Simulation summary

HSE06 gives a substitutional F impurity at the O site in a sheet of NiO₂ (nickel dioxide) (1 in 24) (remark: doubtful: it includes the strain energy of another functional's geometry) a substitution energy of -1.14 eV.
MACE-MPA-0 (machine-learned potential) gives a substitutional Al impurity at the Ge site (4-fold site) in orthorhombic AgGe₃La₂Zn₄ (C222) (1 in 9) a substitution energy of -0.18 eV.